## Si: silicon with 1 Al and 1 F added, in charge state +1, structure 2f0418
PBEsol results
energy relative to the initial configuration: -0.12 eV

## GaN: GaN with 1 C and 3 F added, in charge state −1, structure 139cd3
DFT-r2SCAN results
energy relative to the initial configuration: -2.64 eV